Calculations on Si on N's site in wurtzite AlN (P63mc) with DD-RSH-CAM (remark: this method missed its lab check) yield a double donor level (2+/1+) above E_v of 2.36 eV, a double donor level (2+/1+) below E_c of 4.04 eV, a donor level (1+/0) above E_v of 2.84 eV, a donor level (1+/0) below E_c of 3.55 eV, an acceptor level (0/1-) above E_v of 3.49 eV and an acceptor level (0/1-) below E_c of 2.91 eV. Measurements on AlN (P63mc) find a defect level below the conduction band of 62 meV (for Si, donor) and a defect level below the conduction band of 0.32 eV (for Si, donor, activation energy, Hall effect).